DFT results

crystal, symmetry, functional, result, observed
B4 Ti1 Y1, P6/mmm, r2SCAN, density 4.90 g/cm^3; energy relative to competing phases 41 meV/atom; cohesive energy per atom 6.43 eV atom⁻¹; Fermi-level density of states 0.24 per eV per atom, -
PbHgF4, Fddd, HSE06, computed band-gap energy 3.99 eV, -
NaCl-type HoS, -, r2SCAN, heat of formation -2.26 eV atom⁻¹, -
Fe1 Ni4 O5, C2/m, r2SCAN+U, total magnetic moment per atom 0.00 Bohr magnetons per atom, -
B4 Co1 Lu1, Cmmm, r2SCAN, heat of formation -0.63 eV atom⁻¹, -
Cu1 La1 S2, P2_1/c, HSE06, heat of formation -1.68 eV atom⁻¹, -
As, P-3m1, r2SCAN+rVV10, heat of formation 0.21 eV atom⁻¹, "As (yellow): formation enthalpy = 15 kJ/mol, or 0.155 eV/atom (298 K)"
Ag3 Br1 I2, Pmmm, GLLB-SC, computed difference between the direct and fundamental band gaps (GLLB-SC) 0.41 eV, -
K1 O8 Rh4, I4/m, PBE, total magnetic moment per atom 0.16 Bohr magnetons per atom, -
ordered BaHf0.5Ti0.5O3, P4mm, r2SCAN, incompressibility 154 GPa, -
F6 Hg1 Si2, P2_1/c, r2SCAN+D4, lattice energy without the van der Waals correction 59.9 kJ mol⁻¹, -
Rb1 Se3 Ta1, Cmc2_1, HSEsol, computed minimum direct band gap 0.34 eV; density 5.88 g/cm^3, -
H1 O2 Rh1, Fdd2, r2SCAN+rVV10, heat of formation -1.06 eV atom⁻¹, -
ScHfAsTe, R3m, r2SCAN, heat of formation -1.24 eV atom⁻¹, -
NpIrSi, Pnma, PBE, total magnetic moment per atom 0.00 Bohr magnetons per atom, -
Cl7 Fe1 Ni2, P1, r2SCAN+rVV10, density 3.36 g/cm^3; energy relative to competing phases 39 meV/atom; cohesive energy per atom 3.49 eV atom⁻¹, -